Computed values

Task: estimate the r2SCAN + SOC result for Ag1 Co1 O6 Se2 (space group Pna21).
Answer: valence-band spin splitting 0.00 meV and CB spin splitting 0.00 meV